{"compound": "MgZnO2 (Pmc21) with Mo on 3.12% of the Mg sites (6.6×10²⁰ cm⁻³)", "system": "ordered alloy, periodic array of neutral dopants, at the undoped r2SCAN lattice, site symmetry 1, no spin-orbit coupling", "method": "TASK on r2SCAN geometries", "remark": "not checked against measurements; another form is close in energy, and other methods may prefer it; dopant states pin the Fermi level, so the carrier count is an estimate", "calculated mean energy of the third-lowest majority-spin Mo d level in the gap (above the valence band edge) [eV]": 3.31, "calculated bottom of the third-lowest majority-spin Mo d level in the gap (above the valence band edge) [eV]": 3.28, "calculated top of the third-lowest majority-spin Mo d level in the gap (above the valence band edge) [eV]": 3.32, "filling of the third-lowest majority-spin Mo d level in the gap [%]": 100, "share on Mo of the third-lowest majority-spin Mo d level in the gap [%]": 69}